Calculated properties

## HfN/o-Hf0.5Zr0.5O2/HfN stack in short circuit ((001)-oriented Pca2_1 film, Hf-terminated (111) electrodes), 8 cation planes thick, ordered alloy, rock-salt HfN strained to fit the film, abrupt single-domain model, polarization counted from cubic fluorite, polarized from bottom to top, with one O moved from the film's outermost layer into the electrode at the top interface, one per 79 Å², neutral cell
PBEsol on r²SCAN+rVV10 geometries results
remark: the same calculation in r2SCAN+rVV10 missed its lab check; the electrode is strained by up to 5.3%; the film became distorted at an interface
energy to move that O into the electrode: 6.42 eV

## gaseous FeF3, name: iron trifluoride
G0W0@ωB97X-D3(BJ)//ωB97X-D3(BJ) results
remark: not checked against measurements
binding energy of occupied level 7 (counted from the highest, with levels of like energy grouped): 16.2 eV
binding energy of occupied level 8 (counted from the highest, with levels of like energy grouped): 16.2 eV
binding energy of occupied level 9 (counted from the highest, with levels of like energy grouped): 16.6 eV
binding energy of occupied level 10 (counted from the highest, with levels of like energy grouped): 18.8 eV
binding energy of occupied level 11 (counted from the highest, with levels of like energy grouped): 19.1 eV
binding energy of occupied level 12 (counted from the highest, with levels of like energy grouped): 36.0 eV

## amorphous Al2O3 film on amorphous In3GaZn2O8, O atom (bonded to 1 Al at 1.76 Å and 2 In at 2.06 to 2.09 Å; 2.9 Å from the defect's centre; 2.2 Å into the amorphous In3GaZn2O8 from the interface) at an O vacancy with added S (charge 0; 0.4 Å into the amorphous Al2O3 from the interface) in a stack
HSE06 ΔSCF results
remark: atoms' shifts narrowly missed their lab check; one small model of the interface; includes a wider rearrangement of the stack
core-level O 1s binding-energy shift (relative to the mean line inside the amorphous In3GaZn2O8 without the defect): 0.21 eV

## cubic scandium oxide in Ia-3, Mo_Sc, Wyckoff 8a site, 6-fold coordinated by O, mean neighbour distance 2.12 Å
DD-RSH-CAM results
distance from the Mo atom to its nearest neighbour, O (charge -3): 2.25 Å
displacement of the Mo atom from the lattice site (charge -3): 0.37 Å

## α-cristobalite SiO2(101) surface with 4.9 single silanol groups/nm², reaction O-H* + SiI4 → O-SiI3* + HI (first ligand exchange), 1.63 nm² supercell
transition-state theory on HSE06-D3(BJ)//r²SCAN+rVV10 with a ωB97M-V cluster correction results
remark: r2SCAN+rVV10 missed its lab check on barriers
log10 of the rate constant of crossing the barrier in s⁻¹ (from the adsorbed state, 300 °C): 2.2
log10 of the rate constant of crossing the barrier in s⁻¹ (from the adsorbed state, 400 °C): 3.7

## hydroxylated anatase TiO2(001) at a terminal OH coverage of 4.7 nm⁻², surface O atom (bonded to H and Ti, and to Al of the adsorbate; donating an H bond to O; 0.1 Å below the adsorbate-free surface's top heavy atom) beside the adsorbed product of the step O-H* + AlMe2(OiPr) → O-AlMe(OiPr)* + CH4, 0.78 nm⁻² coverage
r²SCAN+rVV10 results
remark: the real surface's full reconstruction is left out; the product may have lower forms
bond length O-H: 1.00 Å
bond length O-Ti: 1.93 Å
bond length O-Al (to the adsorbate): 1.83 Å
hydrogen-bond length from H to its acceptor (donated to O): 1.75 Å

## amorphous InGaZnO4 of low density (4.75 g/cm³), O atom (neighbours Ga at 1.82 Å (which has 4 O), In at 2.11 Å (5 O), In at 2.11 Å (5 O)), defect-free, quenched sample 5, 1 eV broadening, energy scale calibrated to ZnO's measured peak
r²SCAN with half a core hole results
remark: such values missed their lab check; a learned potential made the glass
onset of the O K-edge absorption (where the cross-section reaches 0.25 Mb): 532.04 eV
centroid of the O K-edge absorption (over 528 to 548 eV): 538.85 eV
peak energy of the O K-edge absorption (1st of 4 peaks): 534.2 eV
peak energy of the O K-edge absorption (2nd of 4 peaks): 536.6 eV
peak energy of the O K-edge absorption (3rd of 4 peaks): 538.4 eV
peak energy of the O K-edge absorption (4th of 4 peaks): 546.4 eV

## Si-terminated RhSi(011) (MnP type) with subsurface interstitial O, axes b < a < c, weakest-bound atom of a 10.1 O atoms/nm² adlayer (8 per cell), rest left on the surface, most stable site within 2.15 Å below the surface
BEEF-vdW on rescaled rev-vdW-DF2 geometries results
remark: the same calculation in rev-vdW-DF2 missed its lab check on pure metals; the layer reconstructs the surface, and other reconstructions may be lower; a whole plane shifted sideways, so it may depend on the slab's size; metastable, as a structure with a displaced host atom lies lower; reference state: metastable, as a structure with a displaced host atom lies over 1 eV lower
energy relative to O on the surface: 0.45 eV

## β-Si3N4(0001) surface with 6.0 F and 6.0 NH per nm², surface F atom (bonded to Si, and to Al of the adsorbate; 0.1 Å above the adsorbate-free surface's top heavy atom) beside reacted AlEt3 (split into C4H10AlF (with F from the slab, on F) and C2H5 (on Si)), 0.67 nm⁻² coverage
HSE06 ΔSCF on r²SCAN+rVV10 geometries results
remark: its lab check passed, but had no case like this; other products may be lower
core-level F 1s binding energy (from the vacuum level of the adsorbate-free surface, calibrated to one measured line): 692.79 eV

## SiH3N(CH3)2 adsorbed on Si-terminated Mo3Si(110) precovered with 8.9 Cl per nm², 1.35 nm² cell
rev-vdW-DF2 results
C-N bond length within the adsorbate: 1.45 Å
N-Si bond length within the adsorbate: 1.74 Å
longest Si-H bond length within the adsorbate: 1.50 Å

## diamond-cubic germanium in Fd-3m, S_Ge–V_Ge pair, at the measured lattice, charge -1, spin 1/2, about Cs symmetry, nucleus: S with 3 Ge at 2.41 Å, part of the defect, 3.84 Å from the atom with the most spin
DD-PBE0 on HSE06 geometries results
remark: probably depends on the cell's size; sensitive to the k-mesh; the isotropic part lacks core polarization
isotropic ³³S hyperfine coupling a: -0.13 MHz
axial ³³S hyperfine coupling b (A∥ = a + 2b): 0.45 MHz

## hydroxylated monoclinic HfO2(001) surface (7.6 bridging OH/nm²), C atom (in C3H8HfN; bonded to 3 H and C) of the adsorbed product of the step O-H* + (O)2Hf(NEtMe)2* → (O)3Hf(NEtMe)* + HNEtMe (earlier: Hf(NEtMe)4 binds at O-H and loses NEtMe as HNEtMe, then the grafted group loses NEtMe as HNEtMe to another O-H), 0.95 nm⁻² coverage
r²SCAN ΔSCF on r²SCAN+rVV10 geometries results
remark: not checked against measurements; the product may have lower forms
core-level C 1s binding-energy shift (relative to C bonded to 3 H and C in gaseous Hf(NEtMe)4): -0.08 eV
initial-state part of the C 1s shift (relative to C bonded to 3 H and C in gaseous Hf(NEtMe)4): 0.76 eV
final-state (screening) part of the C 1s shift (relative to C bonded to 3 H and C in gaseous Hf(NEtMe)4): -0.84 eV

## gaseous Sn(GeH3)Cl3, name: trichloro(germyl)tin
binary-encounter-Bethe (BEB) theory on G0W0 levels//ωB97X-D3(BJ) results
remark: not checked against measurements
total electron-impact ionization cross section at 12 eV: 0.237 Å²
total electron-impact ionization cross section at 15 eV: 2.87 Å²
total electron-impact ionization cross section at 20 eV: 7.72 Å²
total electron-impact ionization cross section at 30 eV: 13.9 Å²
total electron-impact ionization cross section at 50 eV: 18.1 Å²
total electron-impact ionization cross section at 70 eV: 18.5 Å²

## OCHC(C)CHO adsorbed on the Ir (100) facet
r²SCAN+rVV10//rev-vdW-DF2 results
remark: the same calculation in rev-vdW-DF2 missed its lab check
formation energy (against CH4(g), H2O(g) and H2(g)): 5.03 eV

## solid Ag2(thd)2(PEt3)2, molecular crystal, space group P-1, 2 formula units per primitive cell
r²SCAN-D4//rev-vdW-DF2 results
remark: the same calculation in rev-vdW-DF2 missed its lab check on differences between like compounds; melting and decomposition are ignored; this method overstates metal-organics' vapor pressures, on average over tenfold; a very soft mode may overstate the entropy and pressure
log10 of the vapor pressure in Pa (25 °C): -4.7
log10 of the vapor pressure in Pa (125 °C): 1.2
log10 of the vapor pressure in Pa (175 °C): 3.2
log10 of the vapor pressure in Pa (225 °C): 4.7
sublimation temperature at a vapor pressure of 1 Torr: 420 K

## CH3CH2I on the dmpd-covered Ru(0001) surface (1.3 dmpd nm⁻²), 1.59 nm² cell, dmpd: 2,4-dimethylpentadienyl
r²SCAN+rVV10//rev-vdW-DF2 results
remark: the same calculation in rev-vdW-DF2 missed its lab check on clean surfaces; the clean surface's cell may differ in width
change in adsorption energy from the clean surface (positive if weaker): 0.18 eV